Computed values

r2SCAN run on tetragonal IrRuSc4 (P4/mmm, No. 123) finished: elastic stiffness constant C11 = 146 GPa, elastic stiffness constant C12 = 60.6 GPa, elastic stiffness constant C13 = 54.7 GPa, elastic stiffness constant C33 = 94.2 GPa, elastic stiffness constant C44 = 42.7 GPa, elastic stiffness constant C66 = 33.8 GPa
r2SCAN+rVV10 run on SrPd2Bi (R-3m) finished: reflectance dip wavelength = 420 nm, dip reflectivity R_dip = 31 %
HSE06 run on orthorhombic rhodium tetrafluoride (RhF4) (Fdd2, No. 43) finished: maximum absolute site-projected moment within Rh spheres = 0.54 μB, maximum absolute site-projected moment within F spheres = 0.12 μB
r2SCAN+rVV10 run on monoclinic C6H4N10S2Zn (C2/c, No. 15) finished: me* at 7° from the (100) plane normal = 3.1 m₀, me* along b = 3.8 m₀, me* at 7° from c = 5.5 m₀